DFT results

formula; system; theory; remark; stable charge across the gap of In0.5Ga0.5As [e]
2 F at a regular As–As bond near the interface of Al2O3 on In0.5Ga0.5As(001) with an As-terminated surface; 1.2 Å beneath the top (001) surface of In0.5Ga0.5As, As-terminated, in contact with Al2O3, interface 1; HISS; "one site in one model; shallow levels aren't counted; the passivant doesn't stay bonded at the defect; the defect moves or rebonds away from this site; includes a wider rearrangement of the stack"; 0.00